DFT results

L12 Fe$_{3}$Ge, Ga replacing Fe, 1 in 24 | GGA-PBEsol | DOS near E$_{F}$ (about ±0.4 eV): 0.995 states/eV per atom | degree of spin polarisation around E$_{F}$: -52.23 % | net μ$_{spin}$ per cell: 45.23 μB | maximum local spin moment: 2.222 μB
hexagonal HfNbN$_{2}$ (P$\bar{6}$m2, No. 187) | SOGGA | DOS near E$_{F}$ (about ±0.4 eV): 0.297 states/eV per atom
tetragonal Sc$_{3}$Co$_{2}$Pd (P4/mmm, No. 123), neutral Sc-on-Co antisite, 24-atom cell | r2SCAN+rVV10 | DOS near E$_{F}$ (about ±0.4 eV): 0.448 states/eV per atom | degree of spin polarisation around E$_{F}$: 27.77 % | net μ$_{spin}$ per cell: 3.482 μB | maximum local spin moment: 1.267 μB
monoclinic RhNiCu$_{2}$Al$_{4}$ (C2, No. 5), Pt replacing Ni, 1 in 4 | HSE06 | DOS near E$_{F}$ (about ±0.4 eV): 0.248 states/eV per atom
ZrTiPdIn (P4mm), neutral Ti-on-In antisite, 32-atom cell | GGA-PBEsol | DOS near E$_{F}$ (about ±0.4 eV): 1.070 states/eV per atom
orthorhombic Nb$_{8}$RuAl$_{3}$C$_{4}$ (Imm2, No. 44) | r²SCAN | DOS near E$_{F}$ (about ±0.4 eV): 0.387 states/eV per atom
tetragonal MoMnIr$_{2}$ (P4/mmm, No. 123) | r²SCAN (remark: doubtful) | DOS near E$_{F}$ (about ±0.4 eV): 0.640 states/eV per atom | degree of spin polarisation around E$_{F}$: -9.72 % | maximum local spin moment: 2.737 μB
trigonal TaCrN (P31m, No. 157), C replacing N (site 2 of 2), 1 in 9 | GGA-PBEsol | DOS near E$_{F}$ (about ±0.4 eV): 0.694 states/eV per atom